Formula & Space group & System & Functional & Remark & Result \\
\hline
Ag2Cu & P4/nmm & - & rMS-RPBEl & - & density of states within about 0.2 eV of the Fermi energy 0.281 states/eV per atom \\
ordered Mg0.25Cd0.25Hg0.5Te & No. 160 & (11-20) surface, 9.2 Å thick & WC & - & calculated smallest direct gap 1.357 eV \\
Hf2Ge & I4/mcm & Sr substituting for Hf, 1 in 16 & DFT-PBEsol & - & density of states within about 0.4 eV of the Fermi energy 0.597 states/eV per atom \\
WGe2 & No. 139 & - & WC & - & density of states within about 0.4 eV of the Fermi energy 0.271 states/eV per atom \\
MgHf5Ni6 & Immm & - & DFT-PBEsol & - & calculated band-gap energy 0.0 eV \\
Al2NiRu2Ti & No. 99 & - & BEEF-vdW & - & density of states within about 0.4 eV of the Fermi energy 0.416 states/eV per atom \\
TiIr2In & I4/mmm & neutral N interstitial, 32-atom cell, from the pure elements & DFT-PBEsol & - & defect formation energy 1.5 eV \\
Cr4AgZnTe2Se6 & R3m & - & DFT-PBEsol & - & formation enthalpy -0.4 eV/atom \\
Ga2Cu2ScMg & No. 164 & (11-20) surface, 6.4 Å thick & DFT (LDA) & - & density of states within about 0.2 eV of the Fermi energy 0.657 states/eV per atom \\
IrPt2Al3 & I4/mmm & neutral Al vacancy (next to 4 Al, 2 Ir and 6 Pt), 24-atom cell, from the pure elements & rev-vdW-DF2 & doubtful: it includes the strain energy of another functional's geometry & defect formation energy 1.5 eV \\
Sc2C & No. 164 & (10-10) surface, 5.7 Å thick & DFT-PBEsol & - & work function Φ 2.7 eV \\
Y7LuAsP3Te4 & Cm & close pair & r2SCAN+SOC & doubtful: it includes the strain energy of another functional's geometry & energy change ΔE on forming the pair from isolated defects 0.002 eV \\
Ca4H3F5 & No. 215 & - & PBEsol+D3 & - & formation enthalpy -2.9 eV/atom \\
Ti3Al & I4/mmm & (100) surface, 7.9 Å film & DFT-HSE06 & - & work function Φ 3.9 eV \\
VTa2Si2 & P4/mbm & - & mBEEF & - & density of states within about 0.4 eV of the Fermi energy 0.565 states/eV per atom \\
YFeF6 & Fm-3m & (110) surface, 8.7 Å film & r2SCAN+rVV10 & - & work function Φ 6.5 eV \\
CsAsH2 & No. 8 & neutral As-site vacancy, 48-atom host supercell & TPSSh & doubtful: the k-mesh, or the interpolation on it, may be too coarse & calculated widest band gap in the vicinity of the Fermi level 2.083 eV \\
RuNb7 & No. 139 & - & DFT-PBEsol & - & elastic constant C33 323.8 GPa; elastic constant C44 56.77 GPa; Poisson's ratio from the Hill-averaged bulk and shear moduli 0.345; longitudinal sound velocity v_l (polycrystalline) 5.657 km/s; S-wave velocity of the polycrystalline material 2.750 km/s; Debye characteristic temperature from elastic data 358.6 K \\
AgMgP & No. 216 & neutral P-on-Mg antisite defect, 24-atom host supercell & DFT-r2SCAN & - & mean radial displacement of the defect's first coordination shell (positive outward) -0.040 angstrom; greatest distance moved by any host atom 0.040 angstrom \\
Ni5Ge & No. 65 & (010) surface, 10.4 Å thick & DFT-HSE06 & doubtful: the run may have ended in a false, metastable or unconverged electronic or spin state & density of states within about 0.2 eV of the Fermi energy 0.190 states/eV per atom; degree of spin polarisation around E_F 12.98 %; highest spin magnetic moment among all atomic sites 0.927 μ_B \\
Ag2AuS2 & No. 139 & - & DFT-PBEsol & - & volume per atom 20 Å^3/atom \\
Bi2Pd3S2 & No. 199 & - & DFT-HSE06 & - & density of states within about 0.4 eV of the Fermi energy 0.201 states/eV per atom \\
Cs2BaI4 & C2/m & (001) surface, 9.3 Å film & DFT-PBEsol & - & electron affinity χ 2.1 eV \\
Ni2PtCoSi2 & No. 99 & - & SOGGA & - & calculated band-gap energy 0.0 eV \\
MoNb2Ta2Se10 & No. 160 & neutral Se-site vacancy (site 2 of 10), 45-atom supercell, referenced to the pure elements & PET-OMat-S (machine-learned potential) & doubtful: it includes the strain energy of another functional's geometry & defect formation energy 2.7 eV \\
Sn2Cu4Sc3 & No. 157 & Cu-site Fe (9-fold site), 1/12 substitution & vdW-DF-cx & doubtful: it includes the strain energy of another functional's geometry & energy of substitution 1.1 eV \\
cotunnite PbCl2 & No. 62 & (001) surface, 10.0 Å thick & DFT-PBEsol & - & γ_surf 0.3 J/m^2 \\
Sn2ZnHf6 & - & (10-10)-oriented film, ≈13-Å-thick layer with the outermost Sn substituted by Sb, indices in the ordered crystal's lattice basis & DFT-PBEsol & - & work function Φ 4.0 eV \\
ZrSiC2 & No. 156 & neutral Si-site vacancy, 36-atom supercell, referenced to the pure elements & DFT-PBEsol & - & defect formation energy 6.4 eV \\
Ag3Rb3SbSe8 & No. 1 & middle dopant pair & HSE12 & - & calculated widest band gap in the vicinity of the Fermi level 1.507 eV; calculated E_gap (HOMO-LUMO) 1.507 eV \\
Ru7Zr4Si6 & No. 229 & Zr-site Ti, 1/8 substitution & r2SCAN+SOC & - & density of states within about 0.4 eV of the Fermi energy 0.599 states/eV per atom \\
ordered TiIn0.5Ga0.5 & No. 123 & neutral Ti-site vacancy, 32-atom supercell, referenced to the pure elements & MACE-MPA-0 (machine-learned potential) & - & defect formation energy 1.4 eV \\